Simulation summary

carbon-doped oxide (SiCOH) with one CH3 per Si (amorphous Si<sub>22</sub>C<sub>22</sub>O<sub>33</sub>H<sub>66</sub> model), reaction Si-O + H2S → Si-SH + H-O of one molecule with one Si-O bond, attack on Si bonded to 3 O and 1 C, cleaving one typical 1.61 Å bond to O that bridges 2 Si at 149°
functional: r2SCAN+rVV10
remark: the glass is a bond-switching model
calculated gap of the cell at Γ (before the molecule comes): 5.89 eV
calculated gap of the cell at Γ (with the molecule beside it, before it reacts): 5.44 eV
calculated gap of the cell at Γ (in the product): 5.52 eV

pristine β-Si<sub>3</sub>N<sub>4</sub>(10-10), surface Si atom (bonded to 3 N, and to F of the adsorbate; 0.4 Å above the adsorbate-free surface's top heavy atom; one of 2 alike) beside reacted WF6 (split into F4W (on N) and 2 × F (on Si)), adsorption density 0.76 nm⁻²
functional: HSE06 ΔSCF on r2SCAN+rVV10 geometries
remark: its lab check passed, but had no case like this; other products may be lower
core-level Si 2p3/2 binding energy (from the vacuum level of the adsorbate-free surface, calibrated to one measured line): 108.52 eV
core-level Si 2p3/2 binding-energy shift (relative to the substrate's own line): 1.09 eV